With the Boltzmann equation for a metal (on r2SCAN's electron-phonon coupling, with PBEsol's spin-orbit correction), we obtain for β-Sn [#141] a mean free path of electrons at 300 K in r2SCAN, with any correction for spin-orbit coupling of 8.6 nm, a phonon-limited resistivity at 300 K in r2SCAN, with any correction for spin-orbit coupling of 11.26 μΩ cm, a resistivity at 300 K of a square wire 8 nm wide in r2SCAN, with any correction for spin-orbit coupling of 13.9 μΩ cm, a Drude lifetime of the electrons at 300 K in r2SCAN, with any correction for spin-orbit coupling of 5.5 fs, a ratio of the highest to the lowest resistivity by direction of 1.68 and a phonon-limited resistivity at 300 K along the best direction of 9.74 μΩ cm.
Calculations on the AlHfPt (202̄1) surface [#189] with r2SCAN meta-GGA yield a surface energy of 1.96 J/m2.
With HSE06 hybrid DFT, we obtain for Ba₅OSb₃ [#140] a calculated band gap of 0.57 eV.
Calculations on Zr4AsTe5 [C2/m] with the Boltzmann equation for a metal (on r2SCAN's electron-phonon coupling, with PBEsol's spin-orbit correction) yield a mean free path of electrons at 300 K in r2SCAN, with any correction for spin-orbit coupling of 2.7 nm, a phonon-limited resistivity at 300 K in r2SCAN, with any correction for spin-orbit coupling of 170.86 μΩ cm, a resistivity at 300 K of a square wire 8 nm wide in r2SCAN, with any correction for spin-orbit coupling of 118.7 μΩ cm, a Drude lifetime of the electrons at 300 K in r2SCAN, with any correction for spin-orbit coupling of 6.2 fs, a ratio of the highest to the lowest resistivity by direction of 5.53 and a phonon-limited resistivity at 300 K along the best direction of 100.21 μΩ cm.
With r2SCAN meta-GGA, we obtain for the (10-1) surface of CaGeO3 wollastonite [P-1] a surface energy of 0.76 J/m2.
With r2SCAN+rVV10, we obtain for the (11-2) surface of NbI3Cl [C2/m] a surface energy of 0.18 J/m2.
Calculations on AsInO₃ [#62] with HSEsol yield a net moment of 0.00 μB/atom.
With r2SCAN+rVV10, we obtain for BrNdPd [#164] an energy of formation of -1.37 eV/atom.
Calculations on CuGeSe₇Y₃ [#173] with r2SCAN meta-GGA yield a net moment of 0.00 μB/atom.
Calculations on InLiSTe [#24] with AMSET without the carriers' screening of phonons (r2SCAN's bands fitted to HSE06's, with spin-orbit coupling) yield a share of polar phonons in the pure crystal's scattering of holes at 600 K of 94 %, a ratio of the best axis's peak power factor with holes at 600 K by AMSET to the worst axis's at that doping of 9.3, a peak power factor with holes at 600 K by AMSET along the best axis of 15.6 μW/(cm K²), a conductivity with 10¹⁹ holes per cm³ at 600 K by AMSET of 13 S/cm and a mobility with 10¹⁹ holes per cm³ at 600 K by AMSET of 8 cm²/(V s).
Calculations on SrSnTeO6 [P312] with HSE06 hybrid DFT yield a calculated least direct gap of 4.82 eV, a calculated band gap with spin-orbit coupling of 4.69 eV, a density of 5.44 g/cm³ and an energy above competing phases of -35 meV/atom.
With r2SCAN meta-GGA, we obtain for Na4Au3Al [R3m] an energy of formation of -0.24 eV/atom.